{"formula": "MoSi2", "sg": "I4/mmm", "case": "0.2 at.% excess Mo", "xc": "PBEsol + transition-state theory with r²SCAN vibrations", "remark": "the same calculation in r2SCAN missed its lab check on diffusion in compounds; may not be converged with the cell's size; a lower path may exist", "Arrhenius activation energy of the basal-plane mass-transport diffusion coefficient of Si (not the tracer coefficient) at 300 °C [eV]": 1.30, "log10 of the mass-transport (not tracer) diffusion coefficient of Si in cm²/s at 100 °C in the basal plane": -21.5, "log10 of the mass-transport (not tracer) diffusion coefficient of Si in cm²/s at 300 °C in the basal plane": -15.5, "log10 of the mass-transport (not tracer) diffusion coefficient of Si in cm²/s at 400 °C in the basal plane": -13.8}